[r²SCAN+rVV10] Cs2KAlP2 in #72: field gradient Vzz (Cs) = -9.56 ×10²¹ V/m², field gradient's asymmetry (Cs) = 0.98, quadrupole coupling size (Cs) = 0.793 MHz, highest NQR line (Cs) = 0.152 MHz, field gradient Vzz (K) = -4.67 ×10²¹ V/m², field gradient's asymmetry (K) = 0.32
[r²SCAN+rVV10] LiLaSb2 in #129: states at Fermi level with spin-orbit coupling = 0.20 per eV per atom
[r2SCAN] LiNiPaSe3 in #11: field gradient Vzz (Li) = -0.022 ×10²¹ V/m², field gradient's asymmetry (Li) = 0.55, quadrupole coupling size (Li) = 0.021 MHz, highest NQR line (Li) = 0.011 MHz, field gradient Vzz (Ni) = 4.43 ×10²¹ V/m², field gradient's asymmetry (Ni) = 0.12
[r²SCAN shifted to the HSE06 gap] Tl2Ga2Sb2O7 in #164: refractive index at 589 nm (across c) = 2.06, refractive index at 589 nm (along c) = 2.03
[r2SCAN] LaPdZn3 in Cmcm: width of hyperbolic range = 0.00 eV, mean interband ε2 from 800 to 2500 nm = 55
[r²SCAN+rVV10] K2AgSn3S8 in #160: magnetic moment = 0.00 μB per atom
[r2SCAN] SrNi5Si3 in #63: plasma frequency = 3.03 eV, rms Fermi velocity = 3.32 ×10⁵ m/s, resistivity times mean free path = 19.0 ×10⁻¹⁶ Ω m², lowest plasma frequency = 2.64 eV, highest plasma frequency = 3.50 eV, resistivity times mean free path along best axis = 14.6 ×10⁻¹⁶ Ω m²
[r²SCAN+U] Li3Ni(CO3)(PO4) in #11: electrons per atom (filled shells, Ni 3d) = 8.2, band centre from the valence band top (filled shells, Ni 3d) = -2.21 eV, electrons per atom (filled shells, C 2p) = 1.4, band centre from the valence band top (filled shells, C 2p) = -6.10 eV, electrons per atom (filled shells, P 3p) = 1.1, band centre from the valence band top (filled shells, P 3p) = -5.47 eV